DFT results

monoclinic SnSi5 (P2/m) / GGA-PBEsol (remark: without LO-TO splitting) / maximum zone-center phonon frequency (no LO-TO splitting): 489 cm-1
trigonal TiPt3S8 (P-3m1) / r2SCAN+rVV10 (remark: doubtful: it includes the strain energy of another functional's geometry) / formation energy per atom: -0.77 eV/atom
tetragonal calcium thioaluminate (I422) / GGA-PBEsol / lowest q = 0 optical phonon frequency ν_opt (minus sign if imaginary): 74.64 cm-1 / average high-frequency dielectric constant: 5.276 / coefficient of linear expansion at 300 K averaged over the three principal axes: 15.85 ×10⁻⁶ K⁻¹ / in-plane (⊥ c) coefficient of linear thermal expansion at 300 K: 19.62 ×10⁻⁶ K⁻¹ / linear thermal expansion coefficient parallel to the c axis at 300 K: 8.302 ×10⁻⁶ K⁻¹ / Grüneisen parameter at 300 K: 1.172
Ag2TaAsO6 (P-1), on the lattice of Ag2VAsO6 / r²SCAN (remark: without LO-TO splitting) / maximum zone-center phonon frequency (no LO-TO splitting): 945 cm-1
cubic ordered FrBa0.5Sr0.5F3 (Fm-3m) / r²SCAN / highest Gamma-point phonon wavenumber of the calculated cell: 430.1 cm-1
hexagonal HfCuZn (P-6m2) / GGA-PBEsol / basal-plane resistivity due to electron-phonon scattering at 300 K: 50.36 μΩ cm / phonon-limited resistivity along the c axis at 300 K: 19.63 μΩ cm / λ: 0.756 / electron mean free path at 300 K: 2.967 nm
tetragonal Hf2Te (I4/mmm) / HSE / calculated bandgap energy: 0.00 eV
LiNbO3-type magnesium metasilicate / r²SCAN / mh* (harmonic average over directions): 1.786 m₀